First-principles data

Formula  Space group  Case  experimental value  Method  Remark  Result
B20 nickel monosilicide  -  Cu incorporated on the Si sublattice, site fraction 1/16  -  PET-OMAD-S (machine-learned potential)  -  substitution energy -0.89 eV
BiGaO3(010) surface  Pmc2_1, orthorhombic  slab thickness = 17.6 Å  -  HSE06  -  specific surface energy 0.99 J/m2
ScFeAl2  P4/mmm, tetragonal  neutral vacant Fe site, 32 atoms per supercell  -  PBEsol  -  electronic density of states near the Fermi level (within about 0.4 eV) 0.974 states/eV per atom; DOS spin polarization near E_F 2.99 %; M_tot per cell 2.975 μ_B; largest atomic spin magnetic moment 0.300 μ_B
In5GaP2Sb4  Pmm2, orthorhombic  neutral vacant In site (site 5 of 5), 24-atom supercell, referenced to the pure elements  -  SevenNet-0 (machine-learned potential)  -  E_form 1.80 eV
NaAu3TiTe4  P-43m, cubic  Se incorporated on the Te sublattice, site fraction 1/16  -  r2SCAN  -  substitution energy -0.36 eV
Cd2ZnTe3(010) surface  Cc, monoclinic  slab thickness = 6.7 Å  -  vdW-DF2  doubtful: it includes the strain energy of another functional's geometry  specific surface energy 0.27 J/m2
In8Te2Se3S3  Pm, monoclinic  Ga incorporated on the In sublattice (site 3 of 8), site fraction 1/16  -  LDA  -  calculated largest gap near E_F 0.403 eV; calculated HOMO-LUMO gap 0.403 eV
Ti2Pt  -  (100) thin film, roughly 8 Å in thickness, outermost Pt sites occupied by Cu  -  HISS  -  work function Φ 3.36 eV
CsHF  C2/m, monoclinic  O incorporated on the F sublattice, site fraction 1/8  -  PBEsol  -  average distance from the dopant site to its nearest neighbor 0.994 Å; ΔV/V (per-atom volumes) 16.96 %
Sn2Ge5Si  Pmm2, orthorhombic  neutral Sn-on-Ge antisite (site 1 of 5), 32 atoms per supercell  -  r2SCAN  -  average outward displacement of the defect's nearest neighbors 0.119 Å; max. displacement of host atoms 0.126 Å
Al3Sb2As  Cmcm  -  -  HSE06  doubtful: it includes the strain energy of another functional's geometry  enthalpy of mixing ΔH_mix from the P63/mmc end members AlAs and AlSb 11.72 meV/atom
W3MoSe4Te4  Pm, monoclinic  Br incorporated on the Te sublattice (site 3 of 4), with 12.5% bromine  -  r2SCAN+D3(BJ)  -  electronic density of states near the Fermi level (within about 0.4 eV) 0.255 states/eV per atom
La2Y2O  P4/mmm, tetragonal  -  -  PBEsol  -  electronic density of states near the Fermi level (within about 0.4 eV) 0.989 states/eV per atom
rocksaline MgMoN2  -  Sr incorporated on the Mg sublattice, site fraction 1/8  -  r2SCAN  -  lattice parameter a 2.938 Å; cell length c 10.75 Å; mean distance between the dopant and its 6 nearest neighbours 2.343 Å; ΔV/V (per-atom volumes) 4.160 %
Hf4C3O  Cmmm, orthorhombic  B incorporated on the C sublattice (site 1 of 2), site fraction 1/12  -  r2SCAN+D3(BJ)+SOC  doubtful: it includes the strain energy of another functional's geometry  substitution energy 1.10 eV
Sn2Ge8S2Te7Se  Pm  -  -  PBEsol  doubtful: the gap is so narrow that the bands may be inverted  orientationally averaged effective hole mass (harmonic average) 0.063 m_0
Ir2CuZn5  I4/mmm, tetragonal  Rh incorporated on the Ir sublattice, site fraction 1/8  -  PET-OMat-S (machine-learned potential)  -  substitution energy -0.54 eV
Ti2Co  -  (001) thin film, ~10 Å thick ({100} of the parent cubic lattice), outermost Ti replaced by Nb  -  PBEsol  -  avg. NN distance r_NN 2.573 Å; out-of-plane distance between the outermost atoms 7.857 Å; shortest interatomic distance between a substituted site and the remainder of the film 2.603 Å
YIr3(100) surface  C2/m, monoclinic  slab thickness = 4.3 Å  bulk YIr3 (R-3m): band gap = 0 eV (a metal, no gap)  PBEsol  -  calculated bandgap 0.00 eV
Hf2Ta3  -  (001) thin film, ~9 Å thick ({433} of the parent cubic lattice), outermost Hf replaced by Zr  -  WC  -  work function Φ 3.33 eV
MgCu2O3  Pmmn  P substituting for Mg, 25% P  -  LDA  -  electronic density of states near the Fermi level (within about 0.4 eV) 0.496 states/eV per atom
cobalt phosphoselenide  Pbca, orthorhombic  -  -  r2SCAN  -  volume 14.7 Å3/atom
Ti3CrAl2C2  P3m1  Zr substituting for Ti (site 3 of 3), 1 in 12  -  r2SCAN+SOC  doubtful: it includes the strain energy of another functional's geometry  substitution energy 0.59 eV
cubic zirconium pyrovanadate  Pa-3, cubic  -  -  HSE06  -  E_f -2.81 eV atom⁻¹